At the r²SCAN level, Ag8Hg4NiGe3O16 (No. 1) shows a formation enthalpy of -0.67 eV atom⁻¹.